At the harmonic transition-state theory on r2SCAN+rVV10//rev-vdW-DF2 level, the reaction MoO2Br* → MoOBr* + O* on Si-terminated tetragonal MoSi2(112) (remark: the same calculation in rev-vdW-DF2 missed its lab check on barriers; the surface itself rearranges) shows a log10 of the rate constant of the forward reaction in s⁻¹ at 200 °C of 1.7, a log10 of the rate constant of the forward reaction in s⁻¹ at 300 °C of 3.6 and a log10 of the rate constant of the forward reaction in s⁻¹ at 400 °C of 5.0. According to rev-vdW-DF2, the reaction Ru(chd)(CO)2* → Ru(chd)(CO)* + CO* on Ru(0001) (chd: 1,3-cyclohexadiene) (remark: this method puts whole depositions too far uphill) has a ΔE of reaction with adsorbates at infinite separation of -0.08 eV.